Simulation summary

Be4TeSe3 [P3m1], (11-20) surface by r2SCAN+rVV10 -> ionization potential 5.4 eV
RuOsTe4 [P2/m], (110) surface by r2SCAN+rVV10 -> ionization potential 4.8 eV
orthorhombic sodium manganese aluminum oxide (NaMnAlO4) [Pmmn], (010) slab by DFT-r2SCAN -> ionization potential 3.4 eV
monoclinic Pd1 S1 Se1 [P2_1], (100) slab by r2SCAN+rVV10 -> ionization potential 5.4 eV
tetragonal O3 Sr2 [I4_1/amd], (001) slab by DFT-r2SCAN -> ionization potential 4.2 eV
PbSb2O6-type manganese(II) antimonate, (0001) slab by DFT-r2SCAN -> ionization potential 5.9 eV
cubic Al1 Ba1 O6 Pb1 Sb1 [F-43m], (110) slab by DFT-r2SCAN -> ionization potential 5.8 eV
orthorhombic dialuminum triselenide (Al2Se3) [Imm2], (130) slab by DFT-r2SCAN -> ionization potential 6.5 eV
triclinic Cl5 La6 Ni1 O13 W2 [P-1], (100) slab by r2SCAN+rVV10 -> ionization potential 3.9 eV
orthorhombic Be2 Cu1 N5 P2 [Cmc2_1], (100) slab by DFT-r2SCAN -> ionization potential 4.6 eV
triclinic yttrium silver oxide (Y3AgO6) [P-1], (1-10) slab by DFT-r2SCAN -> ionization potential 6.2 eV
triclinic protactinium tin oxide (Pa2SnO6) [P-1], (001) slab by r2SCAN+rVV10 -> ionization potential 5.3 eV
monoclinic Ge1 Mg3 S4 Sc2 [C2/m], (201) slab by DFT-r2SCAN -> ionization potential 4.3 eV
Li2CaAl2O2N2 [P42/m], (100) surface by DFT-r2SCAN -> ionization potential 2.8 eV
monoclinic cesium beryllium titanium oxide (Cs2BeTi3O8) [P2_1], (100) slab by DFT-r2SCAN -> ionization potential 4.7 eV
tetragonal neodymium aluminum oxide (NdAlO3) [I4/mcm], (100) slab by DFT-r2SCAN (remark: 4f levels left out) -> ionization potential 6.6 eV